Task: estimate the DFT-HSE06 result for a nearest-neighbor B_N–Mg_B pair in h-boron nitride (at the measured lattice, charge 0, spin 1/2, about C1 symmetry, nucleus: N with 3 B at 1.45 to 1.47 Å, 2.52 Å from the atom with the most spin) (remark: the sign means little, as η is near 1).
Answer: quadrupole coupling eQVzz/h of ¹⁴N 0.29 MHz and field-gradient asymmetry η 0.90

Task: estimate the r2SCAN on HSE06 geometries result for Ge on Al's site next to a vacancy of Al in wurtzite AlN in P63mc (charge 0, spin 1, about C1 symmetry, nucleus: N with 3 Al at 1.87 to 1.88 Å, with the most spin).
Answer: quadrupole coupling eQVzz/h of ¹⁴N 5.02 MHz and net spin on the atom (in its Voronoi cell) 0.763 electrons

Q: What does r2SCAN on HSE06 geometries give for N on O's site next to Y on Zr's site in monoclinic ZrO2 in P21/c (charge +3, spin 1/2, on the O site with 3 Zr at a mean 2.09 Å, about C1 symmetry, nucleus: N with 2 O at 1.34 to 1.36 Å and 2 Zr at 2.42 to 2.62 Å, part of the defect and with the most spin)?
A: The quadrupole coupling eQVzz/h of ¹⁴N is 4.96 MHz and the net spin on the atom (in its Voronoi cell) is 0.628 electrons.

Q: What does r2SCAN on HSE06 geometries give for a nearest-neighbor B_Ga–F_N pair in GaN (gallium nitride) (charge +1, spin 1/2, about C1 symmetry, nucleus: N with 4 Ga at 1.93 to 1.96 Å, 1.96 Å from the atom with the most spin) (remark: this charge is never the stable one)?
A: The quadrupole coupling eQVzz/h of ¹⁴N is 0.44 MHz and the net spin on the atom (in its Voronoi cell) is 0.075 electrons.